First-principles data

We ran PBE on γ-titanium aluminide (P4/mmm, No. 123) (1 + 1 superlattice) and found that its bulk resistivity × MFP, c direction is 10.25 10⁻¹⁶ Ω m².

When hcp hafnium is calculated with LDA, the bulk resistivity × MFP, c direction is 11.67 10⁻¹⁶ Ω m².

When VW (P4/mmm) (3 + 3 superlattice) is calculated with PBE, the bulk resistivity × MFP, c direction is 8.706 10⁻¹⁶ Ω m².

We ran SCAN on AgPb (P4/mmm, No. 123) (1 + 1 superlattice) and found that its bulk resistivity × MFP, c direction is 11.00 10⁻¹⁶ Ω m².